Calculated properties

[DFT-PBEsol] ZnCdGeO4 (space group Imma, No. 74), (010)-plane biaxial strain: +1.5%, cell clamped out of plane (remark: doubtful): harmonic average of the effective mass of holes over crystal directions = 2.713 m0, strain energy per atom = 5.459 meV atom⁻¹
[DFT-PBEsol] aluminum indium gallium oxide AlInGa2O6 (space group R3, No. 146), using the ScInGa2O6 cell parameters (remark: doubtful): harmonic average of the effective mass of holes over crystal directions = 1.716 m0
[DFT-r2SCAN] tetragonal perovskite VPbO3 (remark: doubtful): harmonic average of the effective mass of holes over crystal directions = 6.726 m0
[DFT-PBE] gallium aluminum nitride GaAl2N3 (space group P3m1, No. 156) (remark: doubtful): harmonic average of the effective mass of holes over crystal directions = 0.562 m0
[DFT (LDA)] Se (space group P3121, No. 152) (remark: doubtful: the gap is so narrow that the bands may be inverted): harmonic average of the effective mass of holes over crystal directions = 0.122 m0 [experiment: hole mass 1.4 m_e (trigonal, density-of-states)]
[PBE+D3] indium gallium oxide InGaO3 (space group R3c, No. 161), uniaxial [0001] strain of +1.5% (remark: doubtful): harmonic average of the effective mass of holes over crystal directions = 1.489 m0
[optB86b-vdW] AlB2N3 (space group Cm) (remark: doubtful): harmonic average of the effective mass of holes over crystal directions = 1.087 m0
[r2SCAN+rVV10] scandium indium nitride Sc6InN7 (space group C2/m, No. 12): harmonic average of the effective mass of holes over crystal directions = 0.472 m0
[vdW-DF-C09] magnesium lanthanum lutetium selenide MgLaLuSe4 (space group I4mm, No. 107): harmonic average of the effective mass of holes over crystal directions = 0.602 m0
[DFT-PBEsol] MgCdSSe (space group P3m1), +2.4% uniaxial strain along [11-20]: harmonic average of the effective mass of holes over crystal directions = 0.471 m0, strain energy per atom = 1.900 meV atom⁻¹, uniaxial normal stress (compression negative) = 1.038 GPa
[DFT-PBE] lanthanum scandium bismuth oxide La2ScBiO6 (space group Fm-3m, No. 225): harmonic average of the effective mass of holes over crystal directions = 0.602 m0
[DFT-PBE] lutetium scandium aluminum nitride LuScAlN3 (space group Imm2, No. 44): harmonic average of the effective mass of holes over crystal directions = 0.378 m0
[r2SCAN+rVV10] ordered WSe1.5S0.5 (space group Cm, No. 8), under biaxial strain of +1.5% in the (100) plane: harmonic average of the effective mass of holes over crystal directions = 0.735 m0, strain energy per atom = 6.845 meV atom⁻¹, average in-plane normal stress (+ tensile, − compressive) = 3.614 GPa
[GFN1-xTB (tight binding)] WMoS4 (space group P-6m2), -3% biaxial strain in the (0001) plane (remark: doubtful: it relaxed to a cell whose proportions differ from the given one's by over 8%): harmonic average of the effective mass of holes over crystal directions = 0.968 m0, strain energy per atom = 21.98 meV atom⁻¹, average in-plane normal stress (+ tensile, − compressive) = -7.153 GPa
[DFT-r2SCAN] ordered Mg0.75Zn0.25S (space group P3m1, No. 156): harmonic average of the effective mass of holes over crystal directions = 0.650 m0
[AM05] SrPbZr2O6 (space group I-42m): harmonic average of the effective mass of holes over crystal directions = 1.721 m0
[DFT-PBEsol] MnAl2Te4 (space group I-42m), +3.6% shear strain between [001] and [100]: harmonic average of the effective mass of holes over crystal directions = 0.707 m0, largest single-site spin moment (m_max) = 4.120 μB
[DFT (LDA)] zinc scandium selenide ZnSc2Se4 (space group I-42m, No. 121): harmonic average of the effective mass of holes over crystal directions = 2.061 m0
[rVV10] tin zinc oxide Sn3ZnO4 (space group P4mm, No. 99): harmonic average of the effective mass of holes over crystal directions = 0.988 m0
[rev-vdW-DF2] Mo3WSeTe7 (space group P3m1, No. 156), (0001)-plane biaxial strain: +1.5%, cell clamped out of plane (remark: doubtful: the gap is so narrow that the bands may be inverted): harmonic average of the effective mass of holes over crystal directions = 1.174 m0
[DFT (LDA)] Sr2PbTiO6 (space group P4mm): harmonic average of the effective mass of holes over crystal directions = 1.463 m0
[DFT-PBEsol] lithium zinc titanium hydride Li2ZnTiH8 (space group P-1, No. 2), uniaxial [001] strain of +3%: harmonic average of the effective mass of holes over crystal directions = 1.142 m0, strain energy per atom = 0.124 meV atom⁻¹, uniaxial normal stress (compression negative) = 0.446 GPa
[DFT (LDA)] ordered Sn0.25Ge0.75Se (space group Pm, No. 6), under biaxial strain of +1.5% in the (001) plane: harmonic average of the effective mass of holes over crystal directions = 0.484 m0
[GFN1-xTB (tight binding)] platinum selenide PtSe2, two-dimensional crystal, uniaxial strain ε_yy = +0.5%, y in-plane and ⊥ shortest lattice vector: harmonic average of the effective mass of holes over crystal directions = 2.070 m0, strain energy per atom = 0.145 meV atom⁻¹, uniaxial membrane stress (negative in compression) = 0.233 N/m